Simulation summary

crystal	symmetry	experimental value	functional	result
GeSbTe3	No. 148	-	HSE	computed least direct gap 0.61 eV
Na2Nb2TeS3	P3m1	-	r²SCAN	net moment 0.00 μB/atom
K3SbS3	R3m	-	r²SCAN	mean electron mass 1.09 m_e
Ba(BH4)Br	No. 160	-	HSE	computed band gap 6.35 eV
CuCl	Fm-3m	CuCl (F-43m): band gap = 3.35 eV	HSE	computed least direct gap 4.23 eV
Sc2Nb2C3	No. 166	-	r2SCAN+rVV10	volume 13.5 Å³/atom
Li2PdAs	No. 216	-	r²SCAN	logarithmic mean energy of the phonons that couple in r2SCAN 10.6 meV; London penetration depth without defects in r2SCAN 45 nm; coherence length without defects in r2SCAN 146 nm; spread of the superconducting gap over the Fermi surface in r2SCAN 28 %; product of λ and the phonons' mean square energy in r2SCAN 215 meV²
KCaPt6B2	No. 191	-	r²SCAN	net moment 0.00 μB/atom